Simulation summary

β-Si3N4(0001) with 6.0 NH2 and 6.0 NH per nm², N atom (in C7H13HfN2; bonded to 2 H and Hf; donating an H bond to N) of the adsorbed product of the step N-Hf(C5H5)(NMe2)2* + NH3 → N-Hf(C5H5)(NH2)(NMe2)* + HNMe2 (earlier: HfCp(NMe2)3 binds at N-H and loses NMe2 as HNMe2), coverage 0.67 per nm²
functional: r2SCAN on r2SCAN+rVV10 geometries
remark: the product may have lower forms
Bader effective charge of nitrogen in the ground state: -1.42 e
net Bader charge of the core-ionized nitrogen atom, core-hole charge included: -1.30 e
adsorbate's uptake of Bader electrons in response to core ionisation (overstates the charge transfer): 0.17

amorphous SiO2 with 4.1 OH per nm², N atom (in a molecule with no bond to the surface; bonded to 2 C and Si) of intact adsorbed SiH(NMe2)3, coverage 0.69 per nm²
functional: r2SCAN on r2SCAN+rVV10 geometries
remark: one small patch, and a learned potential made the glass; the surface is metastable, as it has a lower form
Bader effective charge of nitrogen in the ground state: -1.61 e
net Bader charge of the core-ionized nitrogen atom, core-hole charge included: -1.34 e
adsorbate's uptake of Bader electrons in response to core ionisation (overstates the charge transfer): 0.06